Simulation summary

optB88-vdW run on ZnAg₃ (Pmmm), at the lattice parameters of MgAg₃ finished: mean density of states in a window of roughly ±0.2 eV centred on E_F = 0.297 states/eV per atom, average electron speed at the Fermi level = 11.24 10⁵ m/s
LDA run on YCoAl5 (P4/mmm), +1% uniaxial strain along [100] finished: mean density of states in a window of roughly ±0.2 eV centred on E_F = 0.276 states/eV per atom
GGA-PBEsol run on VCr₂SiC₄ (P3m1) finished: mean density of states in a window of roughly ±0.2 eV centred on E_F = 0.371 states/eV per atom, Hill shear modulus = 67.50 GPa, Young's modulus (Voigt–Reuss–Hill average) = 184.0 GPa, c11 = 362.6 GPa, c12 = 236.5 GPa, c13 = 150.8 GPa
r²SCAN run on CuAlTe₂ (R3m) finished: mean density of states in a window of roughly ±0.2 eV centred on E_F = 0.052 states/eV per atom
GGA-PBEsol run on Mg₂Sc₂Zr (I4/mmm) finished: mean density of states in a window of roughly ±0.2 eV centred on E_F = 0.943 states/eV per atom, Hill shear modulus = 34.16 GPa, Young's modulus (Voigt–Reuss–Hill average) = 84.89 GPa, c11 = 108.1 GPa, c12 = 16.15 GPa, c13 = 42.34 GPa
r²SCAN+rVV10 run on BaFe₂Si₂N (I4/mmm) finished: mean density of states in a window of roughly ±0.2 eV centred on E_F = 0.439 states/eV per atom, spin polarisation in the vicinity of the Fermi level = -24.37 %, largest atomic spin magnetic moment = 2.113 Bohr magnetons
r²SCAN+D3(BJ)-ATM run on Ba (Im3̄m), (001)-plane biaxial strain: +1.5% finished: mean density of states in a window of roughly ±0.2 eV centred on E_F = 1.255 states/eV per atom, average electron speed at the Fermi level = 3.919 10⁵ m/s, Drude plasma energy ħω_p averaged over directions = 2.929 eV, basal-plane Drude plasma energy ħω_p = 2.949 eV, intraband plasma frequency ω_p (E ∥ c) = 2.888 eV, directionally averaged resistivity–mean free path product = 25.06 10⁻¹⁶ Ω m²
GGA-PBEsol run on In₃Ga₂Bi₂ (C2/m) finished: mean density of states in a window of roughly ±0.2 eV centred on E_F = 0.425 states/eV per atom
GGA-PBEsol run on ZrZn₂Ga (Fm3̄m) finished: mean density of states in a window of roughly ±0.2 eV centred on E_F = 0.567 states/eV per atom, average electron speed at the Fermi level = 6.364 10⁵ m/s, Drude plasma energy ħω_p averaged over directions = 6.687 eV, directionally averaged resistivity–mean free path product = 7.828 10⁻¹⁶ Ω m²
HISS run on Ti₂V₃C₄ (C2/m), at 12 GPa finished: mean density of states in a window of roughly ±0.2 eV centred on E_F = 0.270 states/eV per atom
LDA run on TaPd2Al (P4/mmm), +2% biaxial strain in the (001) plane finished: mean density of states in a window of roughly ±0.2 eV centred on E_F = 0.602 states/eV per atom, average electron speed at the Fermi level = 5.395 10⁵ m/s, ΔE vs. the undeformed cell = 6.757 meV per atom, average in-plane normal stress (+ tensile, − compressive) = 3.776 GPa
HSE03 run on La₂AgCu₃ (Pmm2) finished: mean density of states in a window of roughly ±0.2 eV centred on E_F = 0.564 states/eV per atom
HSE run on PtLi₂In (P4/mmm), at the lattice parameters of PtAu₂In finished: mean density of states in a window of roughly ±0.2 eV centred on E_F = 0.297 states/eV per atom, average electron speed at the Fermi level = 9.264 10⁵ m/s
HSE run on Zn₂C (P6₃/mmc) finished: mean density of states in a window of roughly ±0.2 eV centred on E_F = 0.245 states/eV per atom, c11 = 180.2 GPa, c12 = 20.47 GPa, c13 = 6.34 GPa, c33 = 56.28 GPa, c44 = -12.50 GPa
GGA-PBEsol run on Sn₂Ge₅C (Cmm2), (100)-plane biaxial strain: +1.6% finished: mean density of states in a window of roughly ±0.2 eV centred on E_F = 0.195 states/eV per atom, ΔE vs. the undeformed cell = 4.253 meV per atom, average in-plane normal stress (+ tensile, − compressive) = 1.730 GPa
r²SCAN+D3(BJ) run on Ca₃ZnAl₃In₂ (P6̄2m) finished: mean density of states in a window of roughly ±0.2 eV centred on E_F = 0.364 states/eV per atom
HSE run on V3Mo2 (R-3m), -2.25% uniaxial strain along [0001], other dimensions held finished: mean density of states in a window of roughly ±0.2 eV centred on E_F = 0.578 states/eV per atom, ΔE vs. the undeformed cell = 6.987 meV per atom, axial stress under uniaxial loading (tensile positive) = -7.161 GPa
GGA-PBEsol run on D03 Mg₃Y finished: mean density of states in a window of roughly ±0.2 eV centred on E_F = 0.469 states/eV per atom, average electron speed at the Fermi level = 6.215 10⁵ m/s, Drude plasma energy ħω_p averaged over directions = 4.586 eV, directionally averaged resistivity–mean free path product = 14.79 10⁻¹⁶ Ω m²
HSE run on ZrPt (Pmma) finished: mean density of states in a window of roughly ±0.2 eV centred on E_F = 0.594 states/eV per atom, average electron speed at the Fermi level = 5.224 10⁵ m/s
r²SCAN+SOC run on ZrMo₂CN₂ (I4mm) finished: mean density of states in a window of roughly ±0.2 eV centred on E_F = 0.407 states/eV per atom
SCAN+rVV10 run on NbMo₂Pt (P4₂/mmc) finished: mean density of states in a window of roughly ±0.2 eV centred on E_F = 1.069 states/eV per atom
GGA-PBEsol run on TiAg₃ (P6₃/mmc) finished: mean density of states in a window of roughly ±0.2 eV centred on E_F = 1.058 states/eV per atom, spin polarisation in the vicinity of the Fermi level = 22.37 %, largest atomic spin magnetic moment = 0.666 Bohr magnetons
SCAN run on WGe₂ (I4/mmm) finished: mean density of states in a window of roughly ±0.2 eV centred on E_F = 0.180 states/eV per atom, average electron speed at the Fermi level = 4.783 10⁵ m/s
HSE run on Mg3RhCd2 (P4/mmm), on the lattice of Mg3RhAg2 finished: mean density of states in a window of roughly ±0.2 eV centred on E_F = 0.214 states/eV per atom